Calculated properties

| formula | symmetry | system | method | work function [eV] |
|---|---|---|---|---|
| Hf₂NbAl(110) slab | Cmcm, No. 63 | - | DFT (r2SCAN) | 3.9 |
| TaCo₃(0001) slab | R3̄m, No. 166 | - | DFT (r2SCAN) | 5.0 |
| Heusler Co₂ZrSn(210) slab | Fm3̄m, No. 225 | - | DFT (r2SCAN) | 3.9 |
| Mn₂Pd₅Zn(010) slab | Pbam, No. 55 | - | DFT (r2SCAN) | 4.4 |
| KMnTe₂(110) slab | I4̄m2, No. 119 | - | DFT (r2SCAN) | 4.5 |
| Sc₄TeS₂(130) slab | Cmcm, No. 63 | - | r2SCAN+rVV10 | 3.1 |
| Ti₂SiN(101̄2) slab | P6₃/mmc, No. 194 | - | DFT (r2SCAN) | 3.6 |
| Sc2RuSi2 | C2/m | (20-1) surface | DFT (r2SCAN) | 3.2 |
| La₃CoZn(010) slab | C2/m, No. 12 | non-spin-polarized | DFT (r2SCAN) | 2.9 |
| Heusler MgNi₂Sb(110) slab | - | non-spin-polarized | r2SCAN+rVV10 | 4.2 |
| YCuSb₂(112) slab | P4/nmm, No. 129 | - | DFT (r2SCAN) | 4.4 |
| SrAgGe₂(111) slab | Cmcm, No. 63 | - | DFT (r2SCAN) | 3.3 |
| Y₂Ni(201̄) slab | C2/m, No. 12 | - | DFT (r2SCAN) | 3.3 |
| Lu₆Te₂S(100) slab | P2₁/c, No. 14 | - | DFT (r2SCAN) | 3.1 |
| GeSbTe(100) slab | C2/m, No. 12 | - | r2SCAN+rVV10 | 4.4 |
| Zr2RhAl3 | R-3m | (01-15) surface | DFT (r2SCAN) | 4.0 |